Simulation summary

GGA-PBEsol predicts that the (010) surface of La2CoPtGe4 in Amm2 (6.4 Å film) has an E_surf of 1.42 J m⁻².
r²SCAN predicts that the neutral Sb vacancy (VSb) (site 1 of 5) in Ga₂In₅As₂Sb₅ in R3m (pure-element reservoirs, 42-atom supercell) has a formation energy E_f of 2.21 eV.